Calculated properties

Within rev-vdW-DF2, I-precovered Mo(321) (5.4 I per nm²) with adsorbed MoO2I2 (in-plane cell area 1.11 nm²) (remark: the layer rearranges into a higher form than its reference, and a lower one may exist) is found to have a shortest bond from adsorbate Mo to surface Mo of 2.56 Å, a shortest bond from adsorbate I to surface Mo of 2.79 Å, a shortest bond from adsorbate O to surface Mo of 2.04 Å, a longest Mo-I bond length within the adsorbate of 2.79 Å and a longest Mo-O bond length within the adsorbate of 2.14 Å.